ZnBeTe2 (space group Pmn21), Zn on Te's site, site 2a at 0 0.86 0.23, in the growth that favours it most | r2SCAN+rVV10 with HSE06 band edges | formation energy ΔEf with the Fermi level at the center of the bandgap 3.18 eV